Simulation summary

Within HSE06-D3(BJ)//r2SCAN+rVV10, the reaction O-H* + SiH3Cl → O-SiH2Cl* + H2 on a-SiO<sub>2</sub> with a surface OH coverage of 4.1 per nm² (1.45 nm² supercell) (remark: r2SCAN+rVV10 missed its lab check on barriers; one patch of a glass that a learned potential made; the slab has a lower form) is found to have an activation barrier (from the adsorbed state) of 1.25 eV and a transition-state energy (relative to the separated reactants) of 0.61 eV.